Computed values

## MgRbAsI₆ [P312]
r2SCAN+rVV10 results
electron band mass: 1.50 mₑ